crystal; case; functional; remark; thermochemical reaction threshold ΔE(0 K) [eV]
polar dissociation of an isolated CF₃OCF₃ molecule to CF₃OCF₂⁺ and F⁻ by electron impact; parent molecule: bis(trifluoromethyl) ether; B2GP-PLYP-D3(BJ)//ωB97X-D3(BJ); not checked against measurements; 10.06
the gas-phase dissociative ionization e⁻ + Te(CF3)Cl → Te(CF3)⁺ + Cl + 2 e⁻; -; CCSD(T)//ωB97X-D3(BJ); not checked against measurements; 11.75
O⁺ fragment ion production via e⁻ + MoO₂Cl → MoOCl + O⁺ + 2e⁻ in the gas phase; -; PBE0-D3(BJ)//ωB97X-D3(BJ); not checked against measurements; 19.85
F-loss channel forming TaHF⁻ in DEA to gaseous TaHF₂; -; PBE0-D3(BJ)//ωB97X-D3(BJ); "not checked against measurements; a ground state's spin is unsure"; 5.85
gas-phase dissociative electron attachment e⁻ + EtSH → CH3CHSH + H⁻; parent molecule: ethanethiol; r²SCAN-D4//ωB97X-D3(BJ); not checked against measurements; 3.03
gas-phase ion-pair formation e⁻ + MoCl3(PMe3) → MoCl3⁻ + PMe3⁺ + e⁻; -; ωB97M-V//ωB97X-D3(BJ); "not checked against measurements; a ground state's spin is unsure"; 6.72
I⁺ fragment ion production via e⁻ + BaI₂ → BaI + I⁺ + 2e⁻ in the gas phase; -; CCSD(T)//ωB97X-D3(BJ); not checked against measurements; 13.98
ionizing electron–HSCH₂CH₂SH collision yielding a rearranged CH₂CH₂SH cation, neutral SH and 2 free electrons in the gas phase; parent molecule: 1,2-ethanedithiol; PBE0-D3(BJ)//ωB97X-D3(BJ); not checked against measurements; 9.76
gas-phase dissociative ionization e⁻ + ZnEt(NiPr2) → ZnEt⁺ + NiPr2 + 2 e⁻; -; PBE0-D3(BJ)//ωB97X-D3(BJ); not checked against measurements; 9.88
gas-phase ion-pair formation e⁻ + Ir(acac)(C4H6) → Ir(acac)⁻ + 1,3-C4H6⁺ + e⁻; acac: acetylacetonato, ligand: butadiene; B2GP-PLYP-D3(BJ)//ωB97X-D3(BJ); "not checked against measurements; a ground state's spin is unsure"; 12.59
Cl⁺ fragment ion production via e⁻ + BCl₂(NH₂) → BCl(NH₂) + Cl⁺ + 2e⁻ in the gas phase; -; CCSD(T)//ωB97X-D3(BJ); not checked against measurements; 18.05
the gas-phase dissociative ionization e⁻ + In(SiCl3)Cl2 → In(SiCl3)Cl + Cl⁺ + 2 e⁻; -; r²SCAN-D4//ωB97X-D3(BJ); not checked against measurements; 16.77
gas-phase dissociative ionization e⁻ + SiH3(tBu) → SiH3 + tBu⁺ + 2 e⁻; -; CCSD(T)//ωB97X-D3(BJ); not checked against measurements; 10.18
F⁺ fragment ion production via e⁻ + GeF₂Br₂ → GeFBr₂ + F⁺ + 2e⁻ in the gas phase; -; B2GP-PLYP-D3(BJ)//ωB97X-D3(BJ); not checked against measurements; 22.42
the gas-phase ion-pair formation e⁻ + Ca(O2CH) → Ca⁺ + O2CH⁻ + e⁻; -; B2GP-PLYP-D3(BJ)//ωB97X-D3(BJ); not checked against measurements; 7.21
electron-impact cracking of RuO(OH) gas to RuO⁺ + OH + 2e⁻; -; B2GP-PLYP-D3(BJ)//ωB97X-D3(BJ); "not checked against measurements; a ground state's spin is unsure"; 12.28
the gas-phase dissociative ionization e⁻ + (CH2SiH2)2 → C2H7Si2 (SMILES [CH]1[SiH2]C[SiH2]1) + H⁺ + 2 e⁻; parent molecule: 1,3-disilacyclobutane; B2GP-PLYP-D3(BJ)//ωB97X-D3(BJ); not checked against measurements; 17.69
gas-phase dissociative electron attachment e⁻ + SiH2(OtBu) → SiH(OtBu) + H⁻; -; PBE0-D3(BJ)//ωB97X-D3(BJ); not checked against measurements; 1.83
gas-phase dissociative ionization e⁻ + guan → CH3CHNC(N(CH3)2)NCH(CH3)2 + CH3⁺ + 2 e⁻; parent molecule: the neutral radical of the N,N'-diisopropyl-2-dimethylamidoguanidinato ligand; ωB97M-V//ωB97X-D3(BJ); not checked against measurements; 10.64
gas-phase electron-impact dissociative ionization e + AlCl₂(NiPr₂) → AlCl(NiPr₂)⁺ + Cl + 2e; -; ωB97M-V//ωB97X-D3(BJ); not checked against measurements; 11.27
gas-phase dissociative ionization e⁻ + EtCOMe → CH3CHC(O)CH3 + H⁺ + 2 e⁻; parent molecule: 2-butanone; r²SCAN-D4//ωB97X-D3(BJ); -; 17.18
Cl-loss channel forming HfCl(OH)₂⁻ in DEA to gaseous HfCl₂(OH)₂; -; ωB97M-V//ωB97X-D3(BJ); not checked against measurements; 4.61
Br⁺ fragment ion production via e⁻ + TaClBr₂ → TaClBr + Br⁺ + 2e⁻ in the gas phase; -; r²SCAN-D4//ωB97X-D3(BJ); "not checked against measurements; a ground state's spin is unsure"; 15.98
electron ionization of gaseous Al(GeH₃)Cl₂ with neutral loss of AlCl₂ to leave GeH₃⁺ and 2 free electrons; -; PBE0-D3(BJ)//ωB97X-D3(BJ); not checked against measurements; 10.88
gas-phase ion-pair formation e⁻ + GeH2Et → GeH2⁻ + C2H5⁺ + e⁻; -; CCSD(T)//ωB97X-D3(BJ); not checked against measurements; 9.04
the gas-phase dissociative ionization e⁻ + CF2BrI → CFBrI⁺ + F + 2 e⁻; -; B2GP-PLYP-D3(BJ)//ωB97X-D3(BJ); this method's mean absolute error is over its lab check's limit; 12.44
gas-phase dissociative ionization e⁻ + NtBu → tBu + N⁺ + 2 e⁻; parent molecule: tert-butylnitrene; B2GP-PLYP-D3(BJ)//ωB97X-D3(BJ); not checked against measurements; 17.47
gas-phase dissociative ionization e⁻ + Hmmp → CH3OCH2C(CH3)2⁺ + OH + 2 e⁻; parent molecule: 1-methoxy-2-methyl-2-propanol; CCSD(T)//ωB97X-D3(BJ); -; 10.89
the gas-phase dissociative ionization e⁻ + SeBr(NH2) → Se(NH2) + Br⁺ + 2 e⁻; -; ωB97M-V//ωB97X-D3(BJ); not checked against measurements; 13.70
gas-phase dissociative electron attachment e⁻ + SnMe(OH)2 → Sn(OH)2 + CH3⁻; -; CCSD(T)//ωB97X-D3(BJ); not checked against measurements; 0.68
gas-phase dissociative ionization e⁻ + Mo(O)Et → MoEt⁺ (rearranged) + O + 2 e⁻; -; CCSD(T)//ωB97X-D3(BJ); "not checked against measurements; some of this molecule's thresholds have a large triples correction"; 12.87
the gas-phase dissociative ionization e⁻ + ZrHF → ZrF⁺ + H + 2 e⁻; -; CCSD(T)//ωB97X-D3(BJ); not checked against measurements; 9.69